| Crystal | Space group | Method | Remark | Magnetic moment [μB per atom] |
|---|---|---|---|---|
| K2CdSiTe2Se2 | Fmm2 | hybrid DFT (HSE06) | - | 0.0 |
| Cr1 Mg2 Nb2 O8 | P2$_{1}$/c, No. 14 | r2SCAN+U | the magnetic order is undecided | 0.3 |
| Ge3 Mg1 Te4 | R$\bar{3}$m, No. 166 | r2SCAN+rVV10 | - | 0.0 |
| N1 O3 S4 Ta1 Zr3 | P2$_{1}$, No. 4 | DFT (r2SCAN) | - | 0.0 |
| CaMg2Bi2 | P-3m1 | r2SCAN+rVV10 | - | 0.0 |
| Cs1 Cu1 O1 | I4$_{1}$/acd, No. 142 | r2SCAN+U | - | 0.0 |
| AlTa4Te4 | Pbam | rev-vdW-DF2 | - | 0.0 |
| CoNi4Zn2Si8 | R-3m | DFT (r2SCAN) | - | 0.0 |
| Co1 Ga3 O24 W4 Y4 | P1, No. 1 | r2SCAN+rVV10 | - | 0.0 |
| Cu2InO4 | R-3m | DFT (r2SCAN) | - | 0.0 |
| Ba1 Bi1 K1 Nb1 O6 | F$\bar{4}$3m, No. 216 | DFT (r2SCAN) | - | 0.0 |
| O12 Si3 W2 | R$\bar{3}$c, No. 167 | r2SCAN0 | - | 0.0 |